At the r2SCAN+rVV10 level, the reaction O-H* + WCl5 → O-WCl4* + HCl at a full inhibitor layer of acetic acid (bound by AcOH + OH* → C2H3O2* + H2O; 3.4 per nm²), less one molecule per cell, on amorphous SiO2 with 4.1 OH per nm² (1.45 nm² cell) (remark: an unconfirmed saddle; one patch of a glass that a learned potential made; the slab has a lower form) shows a partial charge of the reacting O atom at the transition state from Bader analysis of -1.42 e, a partial charge of the reacting H atom at the transition state from Bader analysis of 0.48 e, a partial charge of the reacting W atom at the transition state from Bader analysis of 2.38 e and a partial charge of the reacting Cl atom at the transition state from Bader analysis of -0.47 e.
At the HSE06 on r2SCAN geometries level, an O atom (bonded to 2 Ga and 1 Zn; 2.84 Å from the defect) at an O vacancy holding two H (charge +2; as one H on metal and a hydroxyl; the missing O was bonded to 2 In and 1 Ga; nearest metals Ga at 1.7 Å, In at 2.0 Å, In at 2.4 Å, Ga at 3.3 Å and Zn at 3.8 Å) in amorphous InGaZnO4 of low density (4.75 g/cm³) (remark: such values missed their lab check; a learned potential made the glass; the sign means little, as η is near 1) shows a ¹⁷O NMR quadrupolar coupling parameter C_Q of -5.15 MHz.
At the transition-state theory on r2SCAN+rVV10 level, dicarbonyl(methylcyclopentadienyl)(nitrosyl)molybdenum adsorbed on a full inhibitor layer of acetic acid (bound by AcOH + OH* → C2H3O2* + H2O; 5.4 per nm²), less one molecule per cell, on amorphous Al2O3 with 7.2 OH per nm² (1.11 nm² cell, gas at 10 Pa) (remark: not checked against measurements; one patch of a glass that a learned potential made; the reference layer relaxed to a lower form; the slab has a lower form; with estimated vibrations) shows a log10(equilibrium coverage) of the molecularly adsorbed species at 250 °C, as a fraction of sites and with reactions neglected of -6.2.
According to rev-vdW-DF2, CH₃C(CH₂)NH* → CH₃C(CH₂)N* + H* on Ni/Si-terminated NiSi(111) has a TS N···H distance (bond cleavage) of 1.65 Å, a ν‡ (magnitude of the imaginary frequency, fixed slab) of 808 cm-1, a Bader charge on the adsorbate in the transition state (net) of -2.18 e and a ΔZPE‡ (forward) of -0.21 eV.
According to rev-vdW-DF2, the band of the bend of CH bonded to two C and Hf (mixed with the rock of CH3 bonded to N; the 3rd highest in wavenumber of 6 such; 2 modes per cell) at the reacting site after the step Si-H* + HfCp(NMe2)3 → Si-Hf(C5H5)(NMe2)2* + HNMe2 on H–Si(100)(2×1) with one Si–H bond per dimer atom (lateral cell size 1.2 nm²) (remark: the product may have lower forms) has a harmonic vibrational frequency (intensity-weighted average) of 1045 cm-1.
According to r2SCAN meta-GGA, a Re-for-Zr substitution in monoclinic zirconium(IV) oxide (most stable configuration of each charge state) (remark: not checked against measurements) has a relaxation volume ΔV_rel of the +1 charge state, Fermi energy at the valence band edge of -6.5 Å³ and a relaxation volume at charge +1, Fermi level at the bottom of the conduction band of -6.4 Å³.
At the r2SCAN+rVV10 level, a 180° domain wall on the (100) plane of Pca2_1 HfO₂ (with the tetragonal pattern reversed and the polar layers in register) shows a d_mean(Hf) inside a domain of 2.143 Å, a mean bond length of Hf at the wall of 2.151 Å and a d_mean(Hf) at the domain-wall-motion transition state of 2.173 Å.
According to LDA on r2SCAN geometries, slip by 1/3[2-1-10] on (0001) in Ru [P63/mmc] (remark: not checked against measurements) has a γ_usf, relaxed parallel as well as perpendicular to the slip plane of 1070 mJ/m².